Simulation summary

r2SCAN predicts that an O atom (bonded to 1 In and 2 Ga; 2.49 Å from the defect) at interstitial H (charge -1; as H on metal; nearest metals Ga at 1.9 Å, In at 1.9 Å, Ga at 3.2 Å, Ga at 3.2 Å and Ga at 3.4 Å) in InGaZnO$_4$ in the amorphous state (remark: such values missed their lab check; a learned potential made the glass; usually not the lowest form at this charge; includes a lasting rearrangement of the glass) has a ¹⁷O NMR quadrupolar coupling parameter C_Q of 4.62 MHz and an asymmetry η$_Q$ of the quadrupole coupling tensor of 0.88. r2SCAN+rVV10 gives one H2 molecule in Al$_2$O$_3$ in the amorphous state (at rest in the lowest-energy site of one cell, centered 2.56 Å from the nearest atom of the pristine glass, shortest contact H–O 2.28 Å) (remark: a learned potential made the glass) a highest harmonic frequency of the guest (host atoms fixed) of 4330 cm^-1, an ω$_{harm}$ of the guest (2nd highest mode, fixed host) of 570 cm^-1, an ω$_{harm}$ of the guest (3rd highest mode, fixed host) of 540 cm^-1, a harmonic vibrational frequency of the guest's 4th highest mode with the glass atoms frozen of 460 cm^-1, a harmonic vibrational frequency of the guest's 5th highest mode with the glass atoms frozen of 370 cm^-1 and a harmonic vibrational frequency of the guest's 6th highest mode with the glass atoms frozen of 280 cm^-1. r2SCAN+rVV10//rev-vdW-DF2 gives SiCl$_2$N(CH$_3$)$_2$(ads) → SiClN(CH$_3$)$_2$(ads) + Cl(ads) on Si-terminated RhSi(011) (MnP type, axes b < a < c) (remark: not checked against measurements) a Δ$_r$E for separately adsorbed species of -0.36 eV. transition-state theory on r2SCAN+rVV10 gives Ta adatom at a close-packed Mo(110) step (remark: this method missed its lab check on barriers; the slab's magnetism may be an artefact) a terrace hopping rate per path at 25 °C of 640 s⁻¹, a terrace hopping rate per path at 100 °C of 48000 s⁻¹, a terrace hopping rate per path at 250 °C of 6.6e+06 s⁻¹ and a terrace hopping rate per path at 400 °C of 1e+08 s⁻¹. RPBE ΔSCF on r2SCAN+rVV10 geometries gives a surface O atom (bonded to 3 Ru, and to Hf of the adsorbate; 0.1 Å above the adsorbate-free surface's top heavy atom) beside intact adsorbed Hf(NMe2)4 on Ru(0001) surface with a 1/4 ML p(2×2) oxygen adlayer in hcp hollow sites (adsorbate coverage of 0.99 per nm²) (remark: its lab check passed, but had no case like this) an O 1s binding energy (referenced to the Fermi level, calibrated to one measured line) of 530.51 eV. DD-PBE0 on HSE06 geometries gives interstitial Nb in diamond cubic Si (Fd-3m) (charge 0, spin 1/2, about C3v symmetry, nucleus: Si with 4 Si at 2.31 to 2.35 Å, 4.84 Å from the atom with the most spin) (remark: sensitive to the k-mesh) an atomic spin population (Voronoi partitioning) of 0.031 electrons. r2SCAN + transition-state theory gives interstitial H in amorphous Ga-Zn oxide (Ga:Zn = 5:1) (174-atom sample no. 5) (remark: a learned potential made the glass; the activation energy is too high, to judge by measurements) a trap-limited defect diffusivity at 100 °C as log10(D in cm²/s), E$_F$ at the CBM, trapping in charge state -1 of -17.4, a trap-limited defect diffusivity at 200 °C as log10(D in cm²/s), E$_F$ at the CBM, trapping in charge state -1 of -14.2, a trap-limited defect diffusivity at 300 °C as log10(D in cm²/s), E$_F$ at the CBM, trapping in charge state -1 of -12.1 and a trap-limited defect diffusivity at 400 °C as log10(D in cm²/s), E$_F$ at the CBM, trapping in charge state -1 of -10.6. r2SCAN on r2SCAN+rVV10 geometries predicts that one CH4 molecule in amorphous SiO$_2$ (densified) (remark: not checked against measurements; the glass is a bond-switching model) has a median permeation barrier over 5 cells (highest point on the lowest-barrier path through the glass, relative to the free gas) of 2.93 eV and a median diffusion activation energy E$_D$ (5 cells, maximum along the most favourable pathway through the glass, measured from the most stable site) of 2.66 eV. scalar-relativistic ωB97M-V gives a neutral Li atom interacting with a neutral Ta atom in vacuum (lowest potential curve found, separated-atom asymptote set to zero) (remark: not checked against measurements; lacks spin-orbit coupling, which matters here) an interaction potential at an internuclear distance of 0.7 Å of 121.8 eV, an interaction potential at an internuclear distance of 0.8 Å of 75.60 eV, an interaction potential at an internuclear distance of 0.9 Å of 47.51 eV, an interaction potential at an internuclear distance of 1 Å of 29.97 eV, an interaction potential at an internuclear distance of 1.1 Å of 19.03 eV and an interaction potential at an internuclear distance of 1.2 Å of 12.26 eV. ωB97X-D3(BJ) predicts that gaseous InCl2(NMe3)⁻ (singlet, anion of: dichloro(trimethylamine)indium) has a central atom–ligand distance d(In–Cl) of 2.600 angstrom, an interatomic distance d(In-N) of 2.749 angstrom, a θ_Cl-In-Cl of 100 ° and an angle Cl-In-N of 82 °. PBEsol (partly with r2SCAN force constants) + T-matrix and Boltzmann transport predicts that a hydrogen interstitial defect ($\mathrm{H_{i}}$) in β-silicon carbide (charge state -1, free-carrier scattering neglected, defect concentration 1 × 10²⁰ cm⁻³) (remark: the same calculation in r2SCAN missed its lab check on dopants that give free carriers; the defect's scattering is probably a little low) has an average defect scattering rate of 2 THz phonons from the force-constant difference alone of 0.077 ns⁻¹, an average defect scattering rate of 3 THz phonons from the force-constant difference alone of 0.43 ns⁻¹, an average defect scattering rate of 4 THz phonons from the force-constant difference alone of 1.6 ns⁻¹, an average defect scattering rate of 6 THz phonons from the force-constant difference alone of 24 ns⁻¹, an average defect scattering rate of 8 THz phonons from the force-constant difference alone of 100 ns⁻¹ and an average defect scattering rate of 12 THz phonons from the force-constant difference alone of 25 ns⁻¹. r2SCAN+rVV10 predicts that the etch step *HfF2 + HF(g) → *HfF2-F + H (on 1 O) (HF splitting its H-F bond; once the site has reacted with 2 HF) on clean (001) facet of m-HfO$_2$ (1.06 nm² supercell) (remark: not checked against measurements; the product is barely a minimum; the surface is metastable, as it has a lower form) has a reaction energy from the separated reactants to the product of -0.30 eV.